Computed values

crystal  system  theory  remark  result
amorphous In-Ga-Zn oxide (In:Ga:Zn = 3:1:2)  H atom (neighbours Zn at 1.90 Å (which has 4 O), In at 2.08 Å (5 O), In at 2.44 Å (5 O); nearest O at 2.27 and 2.30 Å) with the most spin in its sphere at interstitial H (charge 0; as H on metal; nearest metals Zn at 1.9 Å, In at 2.1 Å, In at 2.4 Å, Zn at 2.8 Å and In at 3.3 Å)  HSE06 on r2SCAN geometries  a learned potential made the glass; the structure isn't a minimum in HSE06; this form is never the stable one in HSE06  local s spin magnetization inside the PAW sphere 0.233 electrons
amorphous In-Ga-Zn oxide (In:Ga:Zn = 2:1:3)  Zn atom (neighbours O at 1.90, 1.94 and 2.09 Å; H at 1.70 Å; nearest metal In at 3.04 Å; 1.7 Å from the defect) at an O vacancy holding one H (charge 0; as H on metal; the missing O was bonded to 2 In and 1 Zn; nearest metals Zn at 1.8 Å, In at 2.1 Å, In at 2.3 Å, In at 3.4 Å and Zn at 3.4 Å)  LAK on r2SCAN geometries  a learned potential made the glass; it may ionize in a larger cell; this form is never the stable one in HSE06  local s spin magnetization inside the PAW sphere 0.010 electrons; l = 1 projected spin population in the atom's PAW augmentation sphere 0.012 electrons; d-projected spin population within the atomic PAW sphere 0.004 electrons
a-Ga-Zn-O (cation ratio Ga:Zn = 5:1)  Ga atom (neighbours O at 1.82, 1.85, 1.92, 1.98 and 2.20 Å; nearest metal Ga at 2.73 Å; 3.27 Å from the defect) at an O vacancy holding one H (charge 0; as H on metal; the missing O was bonded to 2 Ga and 2 Zn; nearest metals Zn at 1.8 Å, Ga at 1.9 Å, Zn at 2.2 Å, Ga at 2.3 Å and Ga at 3.2 Å)  r2SCAN meta-GGA  a learned potential made the glass; this form is never the stable one in HSE06  local s spin magnetization inside the PAW sphere -0.002 electrons; l = 1 projected spin population in the atom's PAW augmentation sphere -0.003 electrons; d-projected spin population within the atomic PAW sphere 0.000 electrons
a-In-Zn-O (cation ratio In:Zn = 5:1)  In atom (neighbours O at 2.08, 2.11, 2.12, 2.22 and 2.24 Å; nearest metal In at 3.27 Å; 4.89 Å from the defect) at an O vacancy (charge +1; the missing O was bonded to 3 In and 1 Zn; nearest metals In at 1.7 Å, Zn at 2.4 Å, In at 2.7 Å, In at 2.9 Å and In at 2.9 Å)  HSE06 on r2SCAN geometries  a learned potential made the glass; it may ionize in a larger cell; this form is never the stable one in HSE06  local s spin magnetization inside the PAW sphere 0.007 electrons; l = 1 projected spin population in the atom's PAW augmentation sphere 0.003 electrons; d-projected spin population within the atomic PAW sphere 0.000 electrons
amorphous In-Ga-Zn oxide (In:Ga:Zn = 2:1:1)  In atom (neighbours O at 2.12, 2.16, 2.20 and 2.27 Å; nearest metal Ga at 3.18 Å; 2.02 Å from the defect) with the most spin in its sphere at an O vacancy (charge +1; the missing O was bonded to 2 In and 1 Ga; nearest metals In at 2.0 Å, In at 2.1 Å, Ga at 2.8 Å, Zn at 3.7 Å and Ga at 3.8 Å)  r2SCAN meta-GGA  a learned potential made the glass; this form is never the stable one in HSE06  local s spin magnetization inside the PAW sphere 0.132 electrons; l = 1 projected spin population in the atom's PAW augmentation sphere 0.089 electrons; d-projected spin population within the atomic PAW sphere 0.000 electrons
non-crystalline In–Ga–Zn oxide with [In]:[Ga]:[Zn] = 2:1:2  O atom (neighbours Zn at 2.05 Å (which has 4 O), In at 2.16 Å (5 O), In at 2.28 Å (5 O), In at 2.38 Å (5 O); 2.35 Å from the defect) with the most spin in its sphere at interstitial H (charge 0; as H on metal; nearest metals Zn at 1.7 Å, In at 2.0 Å, Zn at 3.1 Å, In at 3.2 Å and Ga at 3.3 Å)  LAK on r2SCAN geometries  a learned potential made the glass; the structure isn't a minimum in HSE06; this form is never the stable one in HSE06  local s spin magnetization inside the PAW sphere 0.005 electrons; l = 1 projected spin population in the atom's PAW augmentation sphere 0.184 electrons
non-crystalline In–Ga–Zn oxide with [In]:[Ga]:[Zn] = 5:1:3  Zn atom (neighbours O at 1.95, 1.96 and 1.97 Å; nearest metal Zn at 2.69 Å; 1.88 Å from the defect) with the most spin in its sphere at an O vacancy (charge +1; the missing O was bonded to 3 In and 1 Zn; nearest metals Zn at 1.9 Å, In at 2.1 Å, In at 2.2 Å, In at 2.8 Å and Zn at 3.0 Å)  LAK on r2SCAN geometries  a learned potential made the glass; it may ionize in a larger cell; this form is never the stable one in HSE06  local s spin magnetization inside the PAW sphere 0.060 electrons; l = 1 projected spin population in the atom's PAW augmentation sphere 0.051 electrons; d-projected spin population within the atomic PAW sphere 0.002 electrons
non-crystalline In–Ga–Zn oxide with [In]:[Ga]:[Zn] = 1:3:2  In atom (neighbours O at 2.05, 2.11, 2.13 and 2.29 Å; nearest metal Ga at 2.90 Å; 4.99 Å from the defect) with the most spin in its sphere at an O vacancy (charge +1; the missing O was bonded to 2 Ga and 1 Zn; nearest metals Zn at 2.0 Å, Ga at 2.3 Å, Ga at 2.4 Å, Ga at 3.0 Å and In at 3.4 Å)  HSE06 on r2SCAN geometries  a learned potential made the glass; this form is never the stable one in HSE06  local s spin magnetization inside the PAW sphere 0.094 electrons; l = 1 projected spin population in the atom's PAW augmentation sphere 0.045 electrons; d-projected spin population within the atomic PAW sphere 0.017 electrons
a-InGaZnO₄ at a low density of 5.53 g/cm³  In atom (neighbours O at 2.11, 2.11, 2.22, 2.23 and 2.26 Å; nearest metal Ga at 2.95 Å; 2.41 Å from the defect) at an O vacancy (charge +1; the missing O was bonded to 2 In and 1 Ga; nearest metals Ga at 1.8 Å, In at 2.4 Å, In at 3.0 Å, Zn at 3.1 Å and In at 3.4 Å)  LAK on r2SCAN geometries  a learned potential made the glass; it may ionize in a larger cell; this form is never the stable one in HSE06  local s spin magnetization inside the PAW sphere 0.006 electrons; l = 1 projected spin population in the atom's PAW augmentation sphere 0.001 electrons; d-projected spin population within the atomic PAW sphere 0.002 electrons
non-crystalline In–Ga–Zn oxide with [In]:[Ga]:[Zn] = 2:3:1  O atom (neighbours Ga at 1.82 Å (which has 4 O), In at 2.10 Å (6 O), In at 2.17 Å (3 O); 2.78 Å from the defect) at an O vacancy holding one H (charge 0; as H on metal; the missing O was bonded to 2 Ga and 1 Zn; nearest metals Zn at 2.1 Å, In at 2.1 Å, In at 2.5 Å, Ga at 3.2 Å and Ga at 3.6 Å)  HSE06 on r2SCAN geometries  a learned potential made the glass; this form is never the stable one in HSE06  local s spin magnetization inside the PAW sphere 0.008 electrons; l = 1 projected spin population in the atom's PAW augmentation sphere 0.050 electrons
a-In-Zn-O (cation ratio In:Zn = 1:3)  O atom (neighbours Zn at 1.90 Å (which has 3 O), Zn at 2.08 Å (4 O), Zn at 2.14 Å (4 O), In at 2.21 Å (5 O); 2.59 Å from the defect) at an O vacancy holding two H (charge +1; as two H on metals; the missing O was bonded to 2 In and 2 Zn; nearest metals Zn at 1.8 Å, Zn at 2.4 Å, In at 2.5 Å, In at 2.6 Å and Zn at 2.7 Å)  LAK on r2SCAN geometries  a learned potential made the glass; the structure isn't a minimum in HSE06; this form is never the stable one in HSE06  local s spin magnetization inside the PAW sphere 0.002 electrons; l = 1 projected spin population in the atom's PAW augmentation sphere 0.071 electrons
non-crystalline In–Ga–Zn oxide with [In]:[Ga]:[Zn] = 4:2:3  In atom (neighbours O at 2.08, 2.13, 2.15, 2.24 and 2.26 Å; nearest metal Zn at 3.05 Å; 5.62 Å from the defect) at an O vacancy (charge +1; the missing O was bonded to 2 In and 2 Zn; nearest metals In at 2.0 Å, Zn at 2.2 Å, Zn at 2.6 Å, In at 3.2 Å and In at 3.5 Å)  HSE06 on r2SCAN geometries  a learned potential made the glass; it may ionize in a larger cell; this form is never the stable one in HSE06  local s spin magnetization inside the PAW sphere 0.015 electrons; l = 1 projected spin population in the atom's PAW augmentation sphere 0.008 electrons; d-projected spin population within the atomic PAW sphere 0.004 electrons
a-Ga-Zn-O (cation ratio Ga:Zn = 1:1)  O atom (neighbours Ga at 1.82 Å (which has 4 O), Ga at 1.84 Å (3 O), Zn at 2.03 Å (4 O); 2.61 Å from the defect) at an O vacancy (charge +1; the missing O was bonded to 2 Ga and 1 Zn; nearest metals Zn at 1.5 Å, Ga at 1.8 Å, Ga at 3.0 Å, Ga at 3.1 Å and Ga at 3.3 Å)  r2SCAN meta-GGA  a learned potential made the glass; this form is never the stable one in HSE06  local s spin magnetization inside the PAW sphere 0.006 electrons; l = 1 projected spin population in the atom's PAW augmentation sphere 0.069 electrons
amorphous Ga2O3  Ga atom (neighbours O at 1.89, 1.99, 2.01 and 2.02 Å; nearest metal Ga at 3.10 Å; 2.43 Å from the defect) with the most spin in its sphere at an O vacancy holding two H (charge +1; as one H on metal and a hydroxyl; the missing O was bonded to 3 Ga; nearest metals Ga at 1.9 Å, Ga at 1.9 Å, Ga at 2.5 Å, Ga at 3.3 Å and Ga at 3.5 Å)  HSE06 on r2SCAN geometries  a learned potential made the glass; this form is never the stable one in HSE06  local s spin magnetization inside the PAW sphere 0.201 electrons; l = 1 projected spin population in the atom's PAW augmentation sphere 0.096 electrons; d-projected spin population within the atomic PAW sphere 0.011 electrons
a-In-Zn-O (cation ratio In:Zn = 1:2)  In atom (neighbours O at 2.09, 2.15, 2.20, 2.25, 2.33 and 2.35 Å; nearest metal Zn at 3.20 Å; 3.96 Å from the defect) at interstitial H (charge 0; as H on metal; nearest metals Zn at 1.8 Å, Zn at 2.0 Å, In at 2.2 Å, Zn at 3.1 Å and Zn at 3.1 Å)  LAK on r2SCAN geometries  a learned potential made the glass; the structure isn't a minimum in HSE06; this form is never the stable one in HSE06  local s spin magnetization inside the PAW sphere -0.002 electrons; l = 1 projected spin population in the atom's PAW augmentation sphere -0.002 electrons; d-projected spin population within the atomic PAW sphere 0.001 electrons
non-crystalline In–Ga–Zn oxide with [In]:[Ga]:[Zn] = 1:2:1  In atom (neighbours O at 2.10, 2.12, 2.16, 2.19, 2.20 and 2.23 Å; nearest metal Ga at 2.92 Å; 4.33 Å from the defect) at an O vacancy (charge +1; the missing O was bonded to 1 In and 2 Ga; nearest metals In at 1.7 Å, Ga at 2.0 Å, Ga at 2.0 Å, Ga at 3.6 Å and Ga at 3.8 Å)  HSE06 on r2SCAN geometries  a learned potential made the glass; this form is never the stable one in HSE06  local s spin magnetization inside the PAW sphere 0.002 electrons; l = 1 projected spin population in the atom's PAW augmentation sphere -0.001 electrons; d-projected spin population within the atomic PAW sphere 0.001 electrons